{"formula": "orthorhombic W2IrRh", "sg": "Cmmm", "xc": "PBEsol", "lowest optical phonon at the zone centre (negative if imaginary) [cm⁻¹]": 82.90, "electron-phonon coupling constant λ": 0.337, "electrons' mean free path at 300 K [nm]": 12.92}
{"formula": "Ti2Ag", "sg": "I4/mmm", "case": "-1.5% uniaxial strain along [001]", "xc": "PBEsol", "remark": "without LO-TO splitting", "top optical phonon [cm-1]": 300}